First-principles data

Formula  Symmetry  System  Theory  Remark  Result
nucleophilic cleavage by F⁻ of the Si–N bond in the Si(NH2)3-NH2 cluster model of Si3N4 in aqueous media  -  no explicit water beyond the model, etchant concentration 1 mol·L⁻¹, associative mechanism  DLPNO-CCSD(T)/CBS//B3LYP-D4 plus ωB97M-V/SMD solvation  this method missed its lab check; the change with temperature is unreliable; with so few waters the barrier may be far off; ωB97M-V's Si-N barriers are far below those from measured etch rates  log10 of the reaction rate per bond in 1/s from the Eyring equation at 80 °C with 1 M etchant -1.9
diamond cubic Si  #227  pair made of the Cu interstitial and a substitutional Sn impurity, total magnetic moment 0 μB for q = +1 and 1 μB for q = 0  DD-r2SCAN  -  generalized coordinate change ΔQ, charge states +1/0 0.28 amu^½ Å; maximum ionic displacement between the +1 and 0 charge states 0.01 Å
cubic BN (F-43m) with C on 6.25% of the N sites (5.3×10²¹ cm⁻³)  -  periodic array of neutral dopants, at the undoped r2SCAN lattice, no spin-orbit coupling  HSE06 on r2SCAN geometries  not checked against measurements  hole Fermi energy (Ev − EF) with the acceptors replaced by host atoms and their holes compensated by jellium 0.564 eV
the first transition state in the aqueous cleavage of the Hf-O bond of Hf(OH)3-OHf(OH)3 (a cluster model of HfO2) by HF  -  no further explicit waters, etchant at 1 mol/L, a path on which the metal first binds the new group; at this point: Hf-F forms and H transfer  ωB97M-V/SMD//B3LYP-D4  -  Wiberg bond order between the central Hf and the leaving O 0.86; intrinsic atomic orbital partial charge on the central hafnium atom 1.84 e; IAO atomic charge on the departing O atom -0.85 e; WBI(Hf–F, forming) 0.05
amorphous Si36O75H6 cell representing SiO2 with one OH per six silicon atoms  -  reaction Si-O + CH3OH → Si-OCH3 + H-O of one molecule with one Si-O bond, reactant state with the molecule at the site, one scissile bond of 1.63 Å picked for a low-energy TS, attacked Si centre bearing 4 O, departing O bearing 2 Si at 136° to the scissile bond  r2SCAN+rVV10  the glass is a bond-switching model; other bonds change too  internuclear distance r between the attacked silicon and the leaving oxygen 1.63 Å; d(Si–O) between the attacked atom and the O from the molecule 4.31 Å; distance between the O of the molecule and the transferred H 0.97 Å; leaving O–transferred H separation 4.83 Å
Ni(cyclo[C(CHCH3)CHCHCHCH])(EtCp) adsorbed on Ni/Si-terminated NiSi(010) (axes b < a < c)  -  -  rev-vdW-DF2  an adsorbate's ring lies on the surface, and has nearly left its metal  shortest Ni-Ni bond length at the adsorbate/surface interface 2.31 Å; shortest Ni–Si bond length between adsorbate and surface 2.56 Å; shortest C–Si bond length between adsorbate and surface 1.93 Å; shortest C–Ni bond length between adsorbate and surface 2.26 Å; longest C-C bond length in the adsorbate 1.55 Å; longest Ni–C bond in the adsorbed species 2.07 Å
cubic Ga1 P1  #216  In_Ga at the P core of the 30° Shockley partial dislocation, Burgers vector 1/6⟨112⟩, line along ⟨110⟩, glide plane (111), core structure: glide set, with its core atoms paired along the line, one defect per 15.4 Å of line  dielectric-dependent r2SCAN hybrid on r2SCAN geometries  the same calculation in r2SCAN missed its lab check in Si  defect–dislocation interaction energy at defect charge q = 0, with attraction counted as positive 0.27 eV
gas-phase reaction Cu(Me-amd) + Cl → Cu(CH3NC(CH2)NCH3) + HCl  -  Me-amd: N,N'-dimethylacetamidinate  transition-state theory with Eckart tunneling on ωB97M-V//ωB97X-D3(BJ)  not checked against measurements; the pair may be trapped as a complex  log₁₀ reaction probability per collision (100 °C, high-pressure limit) -1.2; log₁₀ reaction probability per collision (200 °C, high-pressure limit) -1.5; log₁₀ reaction probability per collision (300 °C, high-pressure limit) -1.7; log₁₀ reaction probability per collision (400 °C, high-pressure limit) -1.8